DFT results

zinc-blende germanium carbide (F$\bar{4}$3m, no. 216), under biaxial strain of +1% in the (001) plane by GLLB-SC => theoretical E$_{g}$ 2.4 eV
Co$_{3}$FeMnPt$_{3}$ (Pmmm, no. 47) by r2SCAN+rVV10 => DOS near E$_{F}$ (about ±0.2 eV) 0.729 states/eV per atom, spin polarisation of the electronic states near the Fermi level -37.27 %, maximum spin magnetic moment on a single atom 3.398 Bohr magnetons
ordered In$_{1.5}$Al$_{0.5}$O$_{3}$ (Cm, no. 8) by GGA-PBEsol => ρ 6.108 g/cm³, mean nearest-neighbour distance 1.956 Å, cell parameter a 12.95 Å, unit cell dimension b 3.275 Å, length of lattice vector c 6.049 Å
ZrGeO4 (P-4m2), on the lattice of ZrTiO4 by rSCAN => theoretical E$_{g}$ 1.1 eV
Sc3AlN4 (P-6m2) by GGA-PBEsol => enthalpy of formation -1.7 eV/atom
thallium tetrafluoroaluminate (I4/mcm, no. 140), under biaxial strain of -0.75% in the (110) plane by HSE06@PBE => theoretical E$_{g}$ 5.3 eV
ScTi$_{6}$W (P$\bar{6}$m2, no. 187) by PET-OMAD-S (machine-learned potential) => lowest zone-center optical phonon frequency (negative if imaginary) 84.70 cm^-1
Sn2GeSiO8 (C2/m) by PET-MAD-S 1.6 (machine-learned potential) => lowest zone-center optical phonon frequency (negative if imaginary) 131.9 cm^-1
BiInSnTe$_{4}$, 2D sheet, under an in-plane biaxial strain of -0.75% by GGA-PBE (remark: doubtful: the gap is so narrow that the bands may be inverted) => m$_{e}$* 0.26 mₑ
paraguanajuatite (dibismuth triselenide), under biaxial strain of +1.6% in the (0001) plane by PBE+D3(BJ) => strain perpendicular to the (0001) plane -1.800 %
Be$_{2}$S$_{4}$SeZn$_{3}$ (R3m, no. 160), uniaxial [11$\bar{2}$0] strain of +0.8% by r2SCAN meta-GGA => theoretical E$_{g}$ 3.3 eV
MgO$_{5}$Zr$_{2}$ (Cmcm, no. 63), under biaxial strain of +0.75% in the (001) plane by rigid-ion Morse (force field) => average volume per atom 14 Å3/atom
ordered Ga$_{1.5}$Al$_{0.5}$O$_{3}$ (Cm, no. 8), +1.5% shear, axes [100] and [010] by GGA-PBE => strain-induced change in total energy 0.717 meV atom⁻¹, shear stress 1.452 GPa
ordered CsAuI$_{1.5}$Cl$_{1.5}$ (Fmm2, no. 42), uniaxial [001] strain of -1.2% by GGA-PBE => m$_{e}$* 0.34 mₑ
BaCaSb4O12 (P-31m) by MACE-MPA-0+D3(BJ) (machine-learned potential) => stiffness matrix element C44 42.28 GPa
GeMoSi$_{3}$V (Amm2, no. 38) by optB88-vdW => DOS near E$_{F}$ (about ±0.2 eV) 0.370 states/eV per atom
ordered SnGe$_{0.5}$Si$_{1.5}$N$_{4}$ (Pm, no. 6) by GGA-PBE (remark: doubtful) => hole conductivity effective mass (directional harmonic mean) 2.479 mₑ
InB3As4 (P-43m) by PET-MAD-S 1.6 (machine-learned potential) => lowest zone-center optical phonon frequency (negative if imaginary) 102.7 cm^-1
HfNbSe$_{8}$Zr$_{2}$ (Pmm2, no. 25) by GGA-PBEsol => average volume per atom 23 Å3/atom
Ge$_{2}$PdPt$_{3}$Si$_{2}$ (Pm, no. 6), under biaxial strain of +1.5% in the (010) plane by DFT-LDA => theoretical E$_{g}$ 0.0 eV
SbAlPAs (R3m) by DFT-LDA => average volume per atom 26 Å3/atom
ordered In$_{0.5}$Ga$_{0.5}$Se$_{0.5}$Te$_{0.5}$ (Ima2, no. 46), under biaxial strain of +0.75% in the (001) plane by MACE-MPA-0 (machine-learned potential) => strain-induced change in total energy 0.521 meV atom⁻¹, mean in-plane stress σ$_{∥}$ (positive = tensile) 0.370 GPa
ordered CdS$_{0.4}$Se$_{0.4}$Te$_{0.2}$ (Imm2, no. 44) by GGA-PBEsol => average volume per atom 28 Å3/atom
GeO$_{6}$Si$_{2}$ (C222, no. 21), under biaxial strain of -1% in the (001) plane by DFT-LDA => average volume per atom 14 Å3/atom